[HISS] tetragonal HfTaGe (001) surface [I4/mmm, no. 139], 14.6-Å-thick slab (remark: doubtful: it includes the strain energy of another functional's geometry): E_surf = 2.0 J m-2
[DFT (PBEsol)] trigonal GdLa₂O₃ (10-10) surface [P-3m1, no. 164], 6.1-Å-thick slab: electronic DOS in a window of about ±0.2 eV centered on the Fermi energy = 0.599 states/eV per atom, spin polarisation in the vicinity of the Fermi level = -17.29 %
[SCAN+rVV10] rhombohedral TaNi₃ (0001) surface [R-3m, no. 166], 19.2-Å-thick slab: electronic DOS in a window of about ±0.2 eV centered on the Fermi energy = 0.383 states/eV per atom
[PET-MAD-S 1.6 (machine-learned potential)] orthorhombic YRh₂Bi₂ [Pmmn, no. 59]: lowest zone-centre optic mode frequency (negative when imaginary) = 22.90 cm^-1
[DFT (PBEsol)] orthorhombic BaAsF (001) surface [Cmcm, no. 63], 4.3-Å-thick slab: work function φ = 3.6 eV
[DFT (LDA)] triclinic Cu₃AgCd₂Ge₂Se₄Te₄ [P1, no. 1] (remark: doubtful: it includes the strain energy of another functional's geometry): energy relative to the composition-weighted average of Ag₂CdGeSe₂Te₂ and Cu₂CdGeSe₂Te₂ in their C2 forms = 2.002 meV atom⁻¹
[GAM] monoclinic HgSn₃SbP (010) surface [P2₁/m, no. 11], 6.0-Å-thick slab: work function φ = 4.1 eV
[DFT (r2SCAN)] orthorhombic SrFe₂In₃ [Cmcm, no. 63], Ga at the In position (8-fold site), substituted fraction x = 1/12 (remark: not the ground state): a-axis lattice constant = 10.97 Å, cell length b = 9.021 Å, c-axis length = 5.442 Å, average distance from the dopant site to its 8 nearest neighbors = 2.745 Å, relative change in volume per atom = -1.595 %
[AM05] Ti4GaS8 [F-43m]: electronic DOS in a window of about ±0.4 eV centered on the Fermi energy = 0.638 states/eV per atom
[DFT (r2SCAN)] orthorhombic Mg₂CuNiGe₂ (010) surface [Ibam, no. 72], 18.5-Å-thick slab: work function φ = 3.7 eV
[PET-OMat-S (machine-learned potential)] monoclinic Ca₄PAsBr₂ [P2/m, no. 10], neutral Ca monovacancy (next to 1 As, 3 Br and 2 P), 32-atom cell, chemical potentials of the pure elements: energy of formation = 4.4 eV
[DFT (PBEsol)] orthorhombic La₂Au₄Ag₃ (001) surface [Fmmm, no. 69], 21.7-Å-thick slab: electronic DOS in a window of about ±0.2 eV centered on the Fermi energy = 0.523 states/eV per atom
[DFT (PBEsol)] CsCl-type uranium monoantimonide (110) surface, 15.6-Å-thick slab: E_surf = 1.0 J m-2
[DFT (r2SCAN)] cubic hafnium(IV) sulfide (001) surface [Fd-3m, no. 227], 12.8-Å-thick slab: E_surf = 0.6 J m-2
[GAM] Ba2AlSiP [P-1], neutral Ba vacancy (14-fold site), 30-atom cell: calculated maximum bandgap in the neighbourhood of the Fermi energy = 0.459 eV, calculated E_LUMO − E_HOMO = 0.000 eV
[optB88-vdW] Ti3Sn [Pm-3m]: electronic DOS in a window of about ±0.4 eV centered on the Fermi energy = 1.513 states/eV per atom
[WC] tetragonal Co₃PdNi₃ (100) surface [I4mm, no. 107], 5.0-Å-thick slab: electronic DOS in a window of about ±0.2 eV centered on the Fermi energy = 1.401 states/eV per atom, spin polarisation in the vicinity of the Fermi level = -78.60 %, largest atomic spin magnetic moment = 1.933 μB
[BLYP] rhombohedral SnB₂TiO₆ [R-3, no. 148], neutral B monovacancy, supercell size: 40 atoms: calculated maximum bandgap in the neighbourhood of the Fermi energy = 0.468 eV, calculated E_LUMO − E_HOMO = 0.000 eV
[HSE12+SOC] MgZrSb [P4/nmm], (001) surface, 14.7 Å film: electronic DOS in a window of about ±0.2 eV centered on the Fermi energy = 0.240 states/eV per atom
[DFT (PBEsol)] Ir2ZnAl [Fm-3m], (110) surface, 12.7 Å film: E_surf = 2.4 J m-2
[rVV10] tetragonal Hf₂CrIn [P4/mmm, no. 123]: electronic DOS in a window of about ±0.4 eV centered on the Fermi energy = 0.745 states/eV per atom
[DFT (r2SCAN)] BaAgInP2 [C2/m], (100) surface, 12.9 Å film: electron affinity χ = 3.1 eV
[DFT (r2SCAN)] tetragonal SrHN [I4mm, no. 107]: volume per atom = 14 Å3/atom
[DFT (LDA)] orthorhombic Ga₄Al₃P₄As₃ [Imm2, no. 44], neutral As antisite on the Al site (site 1 of 3), 28-atom cell, chemical potentials of the pure elements (remark: doubtful: it includes the strain energy of another functional's geometry): energy of formation = 2.7 eV